Computed values

At the MS1 level, Ca2 In1 La1 S1 Se3 (Pm, No. 6) shows a formation energy per atom of -1.73 eV/atom.
At the PBEsol level, a Ti-for-Ca substitution (TiCa) in Bi1 Ca1 Pd6 (P4/mmm, No. 123) (1 out of 4) (remark: doubtful) shows a substitution energy E$_{sub}$ of -0.77 eV.
According to r2SCAN+D3(BJ)-ATM, As1 P1 V1 W1 (Pmn2$_1$, No. 31) has a cell volume per atom of 14.7 Å³ per atom.
According to BEEF-vdW, a neutral Sr antisite on the La site (SrLa) in La2 Ni9 Sr1 (R$\bar{3}$m, No. 166) (36-atom supercell, elemental reference states) (remark: doubtful: it includes the strain energy of another functional's geometry) has a formation enthalpy of 1.18 eV.
According to LDA, a film with its surfaces parallel to the (100) planes of Ge1 S5 Sc5 (thickness t ≈ 11 Å (ordered-cell indices), In substitution at the outermost Sc sites) (remark: doubtful) has a work function Φ of 5.46 eV.
At the TM level, Au2 Mg2 Y1 (I4/mmm, No. 139) shows a D(E) averaged from about 0.2 eV below to about 0.2 eV above E$_F$ of 0.534 states/eV per atom.
At the r2SCAN level, Ge2 Lu2 Mg1 (P4/mbm, No. 127) shows a D(E) averaged from about 0.2 eV below to about 0.2 eV above E$_F$ of 0.228 states/eV per atom.
According to r2SCAN, a neutral native Ge interstitial (Ge$_{\mathrm{i}}$) in Co7 Ge2 Si2 (P$\bar{6}$m2, No. 187) (33-atom supercell, elemental reference states) has a formation enthalpy of -0.18 eV.
According to HSE06, a neutral Cs-site vacancy (VCs) in Cl6 Cs2 K1 Rh1 (Fm$\bar{3}$m, No. 225) (periodic cell with 40 atoms) has a calculated largest spacing between adjacent energy levels near the Fermi level of 2.980 eV, a calculated energy of the lowest unoccupied state relative to the highest occupied state of 0.000 eV, a total spin moment m$_s$ of the cell of 1 μ_B and a largest on-site spin moment of 0.158 μ_B.
At the r2SCAN+D3(BJ) level, the (010) surface of orthorhombic copper germanium selenide (17.5 Å thick) (remark: doubtful: it includes the strain energy of another functional's geometry) shows a surface energy of 0.49 J/m².
At the N12-SX level, Al2 O7 Si2 (P2$_1$/c, No. 14) (remark: doubtful) shows a reciprocal of the direction-averaged inverse hole effective mass of 3.278 mₑ.
At the r2SCAN level, Cs1 H5 K1 N1 (Cm, No. 8) shows a maximum phonon frequency at Γ (simulation cell) of 3292 cm-1.